Calculated properties

According to r²SCAN, Ge4Ni2TiZr (P4mm) (at 10 GPa) has a volume of 14.3 Å³ per atom. At the PET-OMat-S (machine-learned potential) level, GaAl4Sb2As3 (R3m) shows a volume of 26.2 Å³ per atom. According to GGA-PBEsol, chalcopyrite zinc silicon phosphide (I-42d) (+1% biaxial strain in the (001) plane) has a volume of 18.9 Å³ per atom. At the rev-vdW-DF2 level, HfSn2C3 (P3m1) shows a volume of 16.3 Å³ per atom. At the GGA-PBEsol level, C3TiZr2 (Immm) shows a volume of 11.8 Å³ per atom. At the r²SCAN level, C5Si3Ta2 (P3m1) shows a volume of 11.9 Å³ per atom. According to r²SCAN, Hf2KLaO6 (P4/mmm) has a volume of 13.7 Å³ per atom. According to r²SCAN, CoNi3Pd2 (P3m1) has a volume of 12.3 Å³ per atom. According to r²SCAN, AgAlCd2Te4 (I-42m) has a volume of 32.9 Å³ per atom. At the r²SCAN level, FrNaTe (P4/nmm) shows a volume of 41.9 Å³ per atom. According to r²SCAN, AsCdPSn (I212121) (+1% biaxial strain in the (100) plane) has a volume of 27.1 Å³ per atom. According to r²SCAN, GeTi (Pnma) has a volume of 15.9 Å³ per atom.